crystal, symmetry, system, method, calculated bandgap energy [eV], measured
BiTaO4, P-4m2, -, vdW-DF-C09, 1.1, BiTaO4 (phase not stated): band gap 2.7 eV
tetragonal K2SnBr6, P4/mnc, +2.4% isotropic strain within the (001) plane, PBE0@PBE, 3.3, -